DFT results

rhombohedral GaBN2 (#160), at a pressure of 20 GPa | MS2 | orientationally averaged effective hole mass (harmonic average) 0.595 m₀